Calculations on Fr2BaSrF6 in Fm-3m with TPSS (remark: doubtful: it includes the strain energy of another functional's geometry) yield a formation energy from the elements of -3.35 eV atom⁻¹.
Calculations on KRbIn2As2O in Cm with HSE06 yield a formation energy from the elements of -0.81 eV atom⁻¹.
With HSE06, we obtain for Ta2SiGe in Cmmm (remark: doubtful: it includes the strain energy of another functional's geometry) a formation energy from the elements of -0.21 eV atom⁻¹.
With rev-vdW-DF2, we obtain for Ti2ZnSn in I4/mmm a formation energy from the elements of -0.31 eV atom⁻¹.
Calculations on Ti6C3N2 in C2/m with r²SCAN+SOC yield a formation energy from the elements of -1.42 eV atom⁻¹.
Calculations on Mg3S2Se in Immm with LDA yield a formation energy from the elements of -1.49 eV atom⁻¹.
With rVV10, we obtain for MgV2I6 in C2/m a formation energy from the elements of -1.00 eV atom⁻¹.
With rev-vdW-DF2, we obtain for CsRb2KH4 in P4/mmm a formation energy from the elements of -0.04 eV atom⁻¹.
Calculations on Y4LiZn in P4/mmm with PBEsol yield a formation energy from the elements of -0.06 eV atom⁻¹.
Calculations on CdZn4SSe4 in I-4m2 with LDA yield a formation energy from the elements of -0.69 eV atom⁻¹.
Calculations on Ca3Ta2O8 in R-3m with LDA yield a formation energy from the elements of -3.44 eV atom⁻¹.
With HSE06, we obtain for CoPdSi2 in Pmc2_1 a formation energy from the elements of -0.50 eV atom⁻¹.
Calculations on RbBiSe2 in R-3m with PBEsol yield a formation energy from the elements of -0.78 eV atom⁻¹.
With r²SCAN+D3(BJ)-ATM, we obtain for Rh3Cu6InSn2 in C2/m a formation energy from the elements of -0.18 eV atom⁻¹.
Calculations on TiMoRuPt in Ama2 with SG4 yield a formation energy from the elements of -0.33 eV atom⁻¹.
Calculations on GaNbO4 in I-4m2 with SCAN+rVV10 yield a formation energy from the elements of -2.58 eV atom⁻¹.
Calculations on Sn6S2Se3Te in P2/m with LDA (remark: doubtful: it includes the strain energy of another functional's geometry) yield a formation energy from the elements of -0.41 eV atom⁻¹.
Calculations on V4AgAlC2 in P-6m2 with WC (remark: doubtful: it includes the strain energy of another functional's geometry) yield a formation energy from the elements of -0.44 eV atom⁻¹.
With HSE06, we obtain for TiMo5Ir2 in P-4m2 (remark: doubtful: it includes the strain energy of another functional's geometry) a formation energy from the elements of -0.23 eV atom⁻¹.
Calculations on PbCdSn2Sb4 in I-4 with PBEsol yield a formation energy from the elements of 0.13 eV atom⁻¹.
With WC, we obtain for Ti5Nb3 in P4/mmm (remark: doubtful: it includes the strain energy of another functional's geometry) a formation energy from the elements of 0.07 eV atom⁻¹.
Calculations on YCuIn5 in P4/mmm with LAK (remark: doubtful: it includes the strain energy of another functional's geometry) yield a formation energy from the elements of -0.25 eV atom⁻¹.
Calculations on SrCO3 in R3m with RPA@r²SCAN yield a formation energy from the elements of -2.43 eV atom⁻¹. In the lab, SrCO3 (Pnma) shows a formation enthalpy of -1218.4 kJ/mol (298 K).
Calculations on BeSeO4 in I-4 with r2SCAN yield a formation energy from the elements of -1.45 eV atom⁻¹. In the lab, BeSeO4 (phase not stated) shows a formation enthalpy of -884.6 kJ/mol (single crystal, 298.15 K, solution calorimetry).